Calculated properties

## Bi3TeSe2 [P3m1, #156], neutral bismuth vacancy (V_Bi) (site 6 of 6), 36-atom supercell, elemental reference states
rev-vdW-DF2 results
formation energy E_f: 2.28 eV

## β-tin nitride, neutral nitrogen vacancy (V_N) (site 2 of 2), 28-atom supercell, N-rich conditions
PBE results
formation energy E_f: 0.79 eV

## 2H-molybdenum disulfide, neutral sulfur interstitial (S_i), 24-atom supercell, Mo-rich conditions
PBE+D3(BJ) results
remark: doubtful: the cells may differ in a second way, such as a distortion that only some of them made, so their differences needn't come from the stated change
formation energy E_f: 4.25 eV

## GeSiO4 [I-4], neutral Si vacancy, 30-atom cell, from the pure elements
LDA results
remark: doubtful: it includes the strain energy of another functional's geometry
formation energy E_f: 12.38 eV

## Ru6MoNb [P4/mmm, #123], neutral carbon at an interstitial site (C_i), (001) biaxial strain ε = +2%, 32-atom cell, relative to the pure elements
PET-OMAD-S (machine-learned potential) results
formation energy E_f: -0.89 eV

## SnSSe, neutral selenium vacancy (V_Se) in a sheet, 36-atom supercell, elemental reference states
SevenNet-l3i5 (machine-learned potential) results
formation energy E_f: 0.38 eV

## GaTh [Pnma, #62], neutral thorium vacancy (V_Th) (site 2 of 2), 32-atom supercell, Ga-rich conditions
r2SCAN+rVV10 results
formation energy E_f: 2.38 eV

## MoNbTi2N4 [P-3m1, #164], neutral molybdenum on the niobium site (Mo_Nb), 32-atom supercell, elemental reference states
r²SCAN results
formation energy E_f: 0.91 eV

## In2CuAgS4 [I-4, #82], neutral silver on the copper site (Ag_Cu), 32-atom supercell, elemental reference states
PET-OMat-S (machine-learned potential) results
formation energy E_f: 0.27 eV

## β-germanium nitride, neutral germanium vacancy (V_Ge), 28-atom supercell, N-rich conditions
SevenNet-0 (machine-learned potential) results
formation energy E_f: 8.26 eV

## Si2CGe [P3m1, #156], neutral carbon on the germanium site (C_Ge) (site 1 of 2), 32-atom supercell, elemental reference states
PET-OMat-S (machine-learned potential) results
formation energy E_f: -1.03 eV

## NbTa2N3 [P-6, #174], neutral tantalum vacancy (V_Ta) (6-fold site), 36-atom supercell, elemental reference states
PBE results
formation energy E_f: 3.88 eV